Computed values

| compound | space group | case | method | remark | result |
|---|---|---|---|---|---|
| Hg7STe6 | I-4m2 | Au substituting for Hg (site 4 of 4), 1 in 14 | HSE06 | - | computed occupied-unoccupied gap 0.000 eV |
| LuAlH5F | I4mm | - | r2SCAN+D4 | doubtful: it includes the strain energy of another functional's geometry | ΔE_mix vs. Fm-3m LuAlF6 and Fm-3m LuAlH6 6.114 meV per atom |
| Y3AlSe2 | Immm | - | LDA | - | softest optical mode frequency at q = 0 (negative if unstable) 84.01 cm⁻¹ |
| Zr5P2Se4 | C2/m | Pb substituting for Zr (site 1 of 3), 1 in 15 | rev-vdW-DF2 | doubtful: it includes the strain energy of another functional's geometry | substitution energy 3.35 eV |
| Mg2YAu | F-43m | neutral Y vacancy, 32-atom cell | r2SCAN | - | average outward displacement of the defect's nearest neighbors -0.533 Å; max. displacement of host atoms 1.089 Å |
| Hf2TaNbC4 | I4/mmm | - | HSE06 | - | D(E) averaged from about 0.4 eV below to about 0.4 eV above EF 0.225 states/eV per atom |
| LaRhGe | C2/m | - | HSE06 | - | D(E) averaged from about 0.2 eV below to about 0.2 eV above EF 0.370 states/eV per atom |
| Nb2Te3 | C2/m | - | r2SCAN | - | D(E) averaged from about 0.4 eV below to about 0.4 eV above EF 0.535 states/eV per atom |
| Fr2AgSbCl6 | Fm-3m | neutral Fr vacancy defect (Vac_Fr), 30-atom cell | r2SCAN+D3(BJ) | - | computed largest energy gap near the Fermi level 1.681 eV; computed occupied-unoccupied gap 0.000 eV |
| KTlCl2 | R3m | - | r2SCAN+SOC | doubtful: it includes the strain energy of another functional's geometry | E_form -1.64 eV atom⁻¹ |
| ScPt3Al2 | P63/mmc | - | r2SCAN | - | lattice parameter along the a axis 4.272 Å; lattice parameter c 12.11 Å |
| Rb2SrZn2Se4 | C2/m | - | LDA | - | conduction-band effective mass 0.19 m_0 |
| ordered Ge3.5Si1.5C2 | Cm | neutral C vacancy defect (Vac_C) (site 3 of 4), 42-atom cell | HISS | - | D(E) averaged from about 0.4 eV below to about 0.4 eV above EF 0.183 states/eV per atom |
| scandium oxybromide | - | Zr at the Sc position (Zr_Sc) in a sheet, 1 in 8 | HSE06 | - | computed largest energy gap near the Fermi level 3.321 eV; computed occupied-unoccupied gap 1.290 eV; net spin magnetic moment per cell 1 Bohr magnetons; maximum local spin moment 0.460 Bohr magnetons |
| CsScS2 | P63/mmc | (11-20) facet, 9.6 Å film | HISS | - | computed bandgap energy 3.25 eV |
| SrZn2Al2 | - | (100) film, about 8 Å thick (on the ordered crystal's own axes), with Si for the outermost Al | r2SCAN | - | work function φ 3.65 eV |